Calculated properties

compound & symmetry & functional & volume [Å3/atom] \\
\hline
AlPN2 & P-4m2 & PBEsol & 10.6 \\
InGa3BAs5 & R3m & r2SCAN & 22.1 \\
Li2SnGeSe3S & Cm & r2SCAN & 24.2 \\
MgLa2FeO6 & R-3 & HSE06 & 11.4 \\